{"compound": "AgAs3Cu4S4", "space_group": "Pm, no. 6", "method": "PET-OMAD-S (machine-learned potential)", "enthalpy of formation [eV/atom]": -0.11}
{"compound": "TaV2Si3C6", "space_group": "P3m1", "method": "r2SCAN", "remark": "doubtful: it includes the strain energy of another functional's geometry", "enthalpy of formation [eV/atom]": -0.15}
{"compound": "MoPb2", "space_group": "P6222, no. 180", "method": "PW91", "remark": "doubtful: it includes the strain energy of another functional's geometry", "enthalpy of formation [eV/atom]": 0.73}
{"compound": "C15 LaMg2", "space_group": "Fd-3m, no. 227", "method": "PET-MAD-S 1.6 (machine-learned potential)", "enthalpy of formation [eV/atom]": -0.17}
{"compound": "Mo2S4Se2Ti", "system": "2D slab", "method": "PBE", "enthalpy of formation [eV/atom]": -0.83}
{"compound": "MgCd2Se3", "space_group": "P63mc", "method": "rSCAN", "remark": "doubtful: it includes the strain energy of another functional's geometry", "enthalpy of formation [eV/atom]": -0.98}
{"compound": "AgCl5Rb4", "space_group": "Immm, no. 71", "method": "PET-OMat-S (machine-learned potential)", "enthalpy of formation [eV/atom]": -1.75}
{"compound": "O6Sn3Zr", "space_group": "P4/mmm, no. 123", "method": "PBEsol", "enthalpy of formation [eV/atom]": -1.90}